Within MS-PBEl, hexagonal Cs1 O2 Y1 in P6<sub>3</sub>/mmc, No. 194 is found to have an E<sub>f</sub> of -2.40 eV/atom.
Within r²SCAN, cubic Co1 Cu1 In1 Ti1 in F-43m, No. 216 is found to have an E<sub>f</sub> of -0.12 eV/atom.
Within vdW-DF2, Mg2RuSn in P63/mmc is found to have an E<sub>f</sub> of -0.14 eV/atom.
hexagonal ordered Si<sub>0.5</sub>Ge<sub>0.5</sub> in P-6m2, No. 187 was studied in RPA@r²SCAN, where its E<sub>f</sub> equals 0.02 eV/atom.
tetragonal Ba2 Zn1 in I4/mmm, No. 139 was studied in GGA-PBEsol, where its E<sub>f</sub> equals -0.12 eV/atom.
Within rev-vdW-DF2, tetragonal Cl5 Rb2 S1 Ta1 in I4mm, No. 107 is found to have an E<sub>f</sub> of -1.84 eV/atom.
rhombohedral B1 Zr2 in R3m, No. 160 was studied in rev-vdW-DF2 (remark: doubtful: it includes the strain energy of another functional's geometry), where its E<sub>f</sub> equals -0.47 eV/atom.
rhombohedral Nb1 O3 Sr1 in R-3c, No. 167 was studied in SevenNet-0 (machine-learned potential), where its E<sub>f</sub> equals -2.79 eV/atom.
L12 PtCo<sub>3</sub> was studied in PET-OMat-S (machine-learned potential), where its E<sub>f</sub> equals -0.06 eV/atom.
Within r²SCAN, orthorhombic ordered Ga<sub>0.2</sub>Al<sub>0.8</sub>P in Imm2, No. 44 is found to have an E<sub>f</sub> of -0.70 eV/atom.
tetragonal ordered Cd<sub>0.8</sub>Zn<sub>0.2</sub>Te in I-4m2, No. 119 was studied in optB88-vdW, where its E<sub>f</sub> equals -0.41 eV/atom.
Within GGA-PBEsol, orthorhombic Fe6 Hf2 Sn3 Ti1 in Immm, No. 71 is found to have an E<sub>f</sub> of -0.32 eV/atom.